{"compound": "fcc Ir", "space_group": "Fm-3m", "method": "DFT-r2SCAN", "N(E) within ~0.2 eV of EF [states/eV per atom]": 0.896, "average vF [10⁵ m/s]": 8.061}